Simulation summary

Within transition-state theory on rev-vdW-DF2//r²SCAN+rVV10, the reaction O-SiH2(OH)* + H2O → O-SiH(OH)2* + H2 (co-reactant's ligand exchange; following O-H* + SiH2(NEt2)2 → O-SiH2(NEt2)* + HNEt2 and then O-SiH2(NEt2)* + H2O → O-SiH2(OH)* + HNEt2; the grafted Si is bonded to one O of the surface) on α-cristobalite SiO2(101) with a single-silanol density of 4.9 nm⁻² (1.63 nm² cell) (remark: r2SCAN+rVV10 missed its lab check on barriers; a higher saddle may lie on the way) is found to have a log10 of the rate constant of crossing the barrier in s⁻¹ (from the adsorbed state, 300 °C) of -0.2 and a log10 of the rate constant of crossing the barrier in s⁻¹ (from the adsorbed state, 400 °C) of 1.5.
Within rev-vdW-DF2, a GaSe-type In2SeTe homobilayer with Se-terminated inner faces, Te-terminated outer faces and In pairs mid-layer, sliding from the AbbA BccB to the AbbA CaaC stacking (sites lettered from the bottom, anions in capitals) (remark: not checked against measurements) is found to have a lattice constant (fixed at the lone layer's) of 4.183 Å, a change in the electrostatic potential step (vacuum above minus below) of -40.7 mV, a switchable 2D polarization (half the magnitude of the change in the vertical dipole per area) of 0.180 pC/m, a 2D elastic constant C11 of one layer of 46.5 N/m and a 2D elastic constant C12 of one layer of 11.9 N/m.
Within PBEsol (partly with r²SCAN force constants) + T-matrix and Boltzmann transport, a substitutional Na atom in diamond-cubic Ge [Fd-3m] (charge -3, Na relaxed off the site, like an interstitial beside a vacancy, no free-carrier scattering, 1e20 defects/cm³) (remark: the same calculation in r2SCAN missed its lab check on dopants that give free carriers; from a small supercell, whose images affect the defect strongly; the host's gap nearly or wholly closes in this functional; rough, as an atom is too loosely held to be harmonic; sensitive to a small gap between the defect's levels) is found to have a mean phonon-defect scattering rate from the mass change alone (0.5 THz) of 0.0064 ns⁻¹, a mean phonon-defect scattering rate from the mass change alone (1 THz) of 0.11 ns⁻¹, a mean phonon-defect scattering rate from the mass change alone (1.5 THz) of 0.76 ns⁻¹, a mean phonon-defect scattering rate from the mass change alone (2 THz) of 4.7 ns⁻¹, a mean phonon-defect scattering rate from the mass change alone (3 THz) of 23 ns⁻¹ and a mean phonon-defect scattering rate from the mass change alone (4 THz) of 5.2 ns⁻¹.
Within HISS, Ga on Al's site near the interface of amorphous Al2O3 on amorphous In3GaZn2O8 (0.3 Å into the amorphous In3GaZn2O8 from interface 1, at a site bonded to 5 O, Fermi level at the VBM of amorphous In3GaZn2O8, against α-Ga and fcc Al) (remark: one site in one model; a hybrid's energy for a metal is a doubtful reference; not checked against measurements) is found to have a formation energy (charge 0) of 3.07 eV.